formula & system & method & remark & C_Q (e²qQ/h) of ¹¹⁵In [MHz] \\
\hline
a-InGaZnO$_{4}$ at a low density of 5.53 g/cm³ & In atom (bonded to 5 O at 2.07 to 2.21 Å), undefected host, quenched structure no. 3 & LAK on r2SCAN geometries & such values missed their lab check, which had only other elements; a learned potential made the glass & 309 \\